r2SCAN+rVV10, against HSE06's band edges gives H at an interstitial site in AsSbSi [No. 55] a defect's donor level, below the conduction-band bottom of 0.60 eV, a defect's acceptor level, above the valence-band top of 0.53 eV, a defect's deepest level, from the nearer band edge of 0.53 eV and a formation energy of interstitial H⁺ at the valence-band top of 1.06 eV. r2SCAN+rVV10, against HSE06's band edges predicts that H at an interstitial site in Be3Te4Zn [No. 186] has a defect's donor level, below the conduction-band bottom of 1.86 eV, a defect's acceptor level, above the valence-band top of 0.63 eV, a defect's deepest level, from the nearer band edge of 0.63 eV and a formation energy of interstitial H⁺ at the valence-band top of 1.59 eV. r2SCAN, against HSE06's band edges gives interstitial H in Ca3Ga3Ge2TaO14 [P321] a defect's donor level, below the conduction-band bottom of 1.20 eV, a defect's acceptor level, above the valence-band top of 4.26 eV, a defect's deepest level, from the nearer band edge of 1.20 eV and a formation energy of interstitial H⁺ at the valence-band top, from H2 gas of -2.70 eV. r2SCAN+rVV10, against HSE06's band edges gives interstitial H in Cu2SiSe3 [Cc] a defect's donor level, below the conduction-band bottom of 1.05 eV, a defect's acceptor level, above the valence-band top of 0.40 eV and a defect's deepest level, from the nearer band edge of 0.40 eV. r2SCAN, against HSE06's band edges gives interstitial H in HgTe [P3221] (remark: relaxed again to a volume 12% larger than its try's) a defect's donor level, below the conduction-band bottom of 0.25 eV, a defect's deepest level, from the nearer band edge of 0.25 eV, a defect's acceptor level, above the valence-band top of 1.02 eV and a formation energy of interstitial H⁺ at the valence-band top of 0.85 eV. r2SCAN, against HSE06's band edges gives interstitial Li in SrBiAlTiO6 [R3] a defect's donor level, below the conduction-band bottom of 0.94 eV and a defect's deepest level, from the nearer band edge of 0.94 eV. r2SCAN, against HSE06's band edges gives Na incorporated on the Ca sublattice in rhombohedral CaO4U a defect's donor level, below the conduction-band bottom of 2.72 eV, a dopant acceptor level above the valence-band top of 1.08 eV and a defect's deepest level, from the nearer band edge of 1.08 eV. r2SCAN, against HSE06's band edges predicts that N on O's site in Zn2P2O7 [C2/c] has a defect's donor level, below the conduction-band bottom of 5.14 eV, a defect's acceptor level, above the valence-band top of 1.88 eV and a depth of N's deepest level of 1.88 eV. r2SCAN+rVV10, against HSE06's band edges gives P incorporated on the S sublattice in CO2S12 [No. 166] a defect's donor level, below the conduction-band bottom of 2.55 eV, a defect's acceptor level, above the valence-band top of 2.20 eV, a defect's deepest level, from the nearer band edge of 1.19 eV, a peak energy of the acceptor's emission of 1.98 eV and a defect's classical barrier to capture of 4.56 eV. r2SCAN+rVV10, against HSE06's band edges predicts that Si incorporated on the Al sublattice in AlO4Sb [No. 113] has a defect's donor level, below the conduction-band bottom of 0.23 eV and a defect's deepest level, from the nearer band edge of 0.23 eV. r2SCAN+rVV10, against HSE06's band edges gives H at an interstitial site in LiNaSnTe2 [No. 62] a defect's donor level, below the conduction-band bottom of 0.85 eV, a defect's acceptor level, above the valence-band top of 0.73 eV, a defect's deepest level, from the nearer band edge of 0.73 eV and a formation energy of interstitial H⁺ at the valence-band top of 1.04 eV. r2SCAN+rVV10, against HSE06's band edges predicts that Au incorporated on the Hg sublattice in HgK2S4Sn [No. 121] has a defect's donor level, below the conduction-band bottom of 1.82 eV, a defect's acceptor level, above the valence-band top of 1.20 eV, a defect's deepest level, from the nearer band edge of 1.20 eV, a peak energy of the acceptor's emission of 1.02 eV and a defect's classical barrier to capture of 0.35 eV. r2SCAN, against HSE06's band edges gives As on Se's site in Zn2Al2Se5 [Cc] a defect's donor level, below the conduction-band bottom of 2.11 eV, a defect's acceptor level, above the valence-band top of 1.35 eV, a defect's deepest level, from the nearer band edge of 1.35 eV, a peak of the defect's emission of 1.03 eV and a defect's classical barrier to capture of 0.45 eV. r2SCAN+rVV10, against HSE06's band edges gives interstitial H in Al4AsP3 [P3m1] a defect's donor level, below the conduction-band bottom of 1.36 eV, a defect's acceptor level, above the valence-band top of 1.02 eV, a defect's deepest level, from the nearer band edge of 1.02 eV and a formation energy of interstitial H⁺ at the valence-band top of 1.13 eV. r2SCAN, against HSE06's band edges gives interstitial Ar in HfB2O5 [P21/c] a defect's donor level, below the conduction-band bottom of 4.67 eV and a defect's deepest level, from the nearer band edge of 1.61 eV. r2SCAN, against HSE06's band edges predicts that H at an interstitial site in Al3Ga2LiO8 [No. 212] has a defect's donor level, below the conduction-band bottom of 1.36 eV, a defect's acceptor level, above the valence-band top of 4.56 eV, a defect's deepest level, from the nearer band edge of 1.36 eV and a formation energy of interstitial H⁺ at the valence-band top, from H2 gas of -1.85 eV.